Simulation summary

ScPtIn (space group P-62m)
functional: r²SCAN+rVV10
resistivity times mean free path: 15.3 10⁻¹⁶ Ω m²
resistivity times mean free path, along the best axis: 9.5 10⁻¹⁶ Ω m²
resistivity times mean free path, along the worst axis: 21.8 10⁻¹⁶ Ω m²
spin polarisation of the current, negative for the minority spin: 0.00 %

La2ScSi2 (space group P4/mbm)
functional: DFT-r2SCAN
resistivity times mean free path: 25.9 10⁻¹⁶ Ω m²
resistivity times mean free path, along the best axis: 25.1 10⁻¹⁶ Ω m²
resistivity times mean free path, along the worst axis: 27.6 10⁻¹⁶ Ω m²
spin polarisation of the current, negative for the minority spin: 0.00 %

rock-salt HfN (space group Fm-3m)
functional: r²SCAN+rVV10
resistivity times mean free path: 6.5 10⁻¹⁶ Ω m²
resistivity times mean free path, along the best axis: 6.5 10⁻¹⁶ Ω m²
resistivity times mean free path, along the worst axis: 6.5 10⁻¹⁶ Ω m²
spin polarisation of the current, negative for the minority spin: 0.00 %